Simulation summary

Q: What does PBEsol give for Cu2 La1 Lu1 O2 Se2 (P4mm) (+2% biaxial strain in the (100) plane, other dimensions held)?
A: The lowest zone-center optical phonon frequency (negative if imaginary) is 41.03 cm-1.

Task: estimate the r2SCAN result for Ni3Sn-type Sc3In.
Answer: lowest zone-center optical phonon frequency (negative if imaginary) 85.76 cm-1

Q: What does PET-OMAD-S (machine-learned potential) give for Zr3InN (Pmmm)?
A: The lowest zone-center optical phonon frequency (negative if imaginary) is 87.38 cm-1.

Q: What does PBEsol give for Co4 Nb1 Ni1 (F-43m) (on the lattice of NbIrCo4)?
A: The lowest zone-center optical phonon frequency (negative if imaginary) is 79.83 cm-1.

Task: estimate the r2SCAN result for Al1 Ge2 Sb1 (I-42d).
Answer: lowest zone-center optical phonon frequency (negative if imaginary) 67.74 cm-1

Task: estimate the GFN1-xTB (tight binding) result for Pb2SeTe (R-3m).
Answer: lowest zone-center optical phonon frequency (negative if imaginary) -44.89 cm-1

Q: What does r2SCAN give for tin carbide (P3m1) (+1.6% biaxial strain in the (0001) plane)?
A: The lowest zone-center optical phonon frequency (negative if imaginary) is 38.01 cm-1.

Task: estimate the HSE06 result for silver thiophosphate (Pmn21) (+0.5% biaxial strain in the (001) plane).
Answer: lowest zone-center optical phonon frequency (negative if imaginary) 29.61 cm-1

Q: What does HSE06+D3 give for F (R-3m)?
A: The lowest zone-center optical phonon frequency (negative if imaginary) is 25.63 cm-1.

Q: What does PET-OMat-S (machine-learned potential) give for Al3 Ti4 (I4/mmm)?
A: The lowest zone-center optical phonon frequency (negative if imaginary) is 75.63 cm-1.

Q: What does PET-OMAD-S (machine-learned potential) give for As4 Ga3 In2 Sb1 (R3m) (+1% biaxial strain in the (0001) plane)?
A: The lowest zone-center optical phonon frequency (negative if imaginary) is 30.15 cm-1.

Q: What does r2SCAN give for Al3 As5 Ga1 In1 (Imm2)?
A: The lowest zone-center optical phonon frequency (negative if imaginary) is 54.46 cm-1, the one-third of the trace of the high-frequency dielectric tensor is 9.474 and the directionally averaged long-wavelength refractive index is 3.078.

Q: What does vdW-DF3-opt1 give for dimolybdenum nitride (R-3m) (at 8 GPa)?
A: The lowest zone-center optical phonon frequency (negative if imaginary) is 143.9 cm-1.

Task: estimate the r2SCAN+D3(BJ) result for Pt1 S2 Se1 Sn1 Te1 (C2/m) (+2.4% uniaxial strain along [010], other dimensions held).
Answer: lowest zone-center optical phonon frequency (negative if imaginary) 69.19 cm-1

Task: estimate the PBEsol result for Al5 As1 Ga1 P5 (Cm) (at 1 GPa).
Answer: lowest zone-center optical phonon frequency (negative if imaginary) 77.97 cm-1, one-third of the trace of the high-frequency dielectric tensor 8.865 and directionally averaged long-wavelength refractive index 2.977

Task: estimate the PBEsol result for Cs3RbAu2As2 (Pm) (on the lattice of Cs3RbAu2Sb2).
Answer: lowest zone-center optical phonon frequency (negative if imaginary) 20.62 cm-1